Formula, Space group, Method, Result
KC9 (potassium carbide), R-3m, "PET-MAD, harmonic (on a structure that the potential relaxed and DFT didn't)", "lowest zone-center optical phonon frequency (MLIP, imaginary shown as negative) 76 1/cm; ω_max(Γ) (MLIP, no LO-TO splitting) 1228 1/cm; phonon ω_min over cell-doubling q (ML potential, < 0 if imaginary) 39 1/cm; imaginary soft-mode frequency from an ML potential (most negative value, 0 if none) 0 1/cm; highest phonon wavenumber calculated with a machine-learning force field 1230 1/cm; mean phonon frequency ⟨ω⟩ (MLIP) 693 1/cm"
Cr2CoC (chromium cobalt carbide), Pnma, PBE, V/N 9.4 Å³ per atom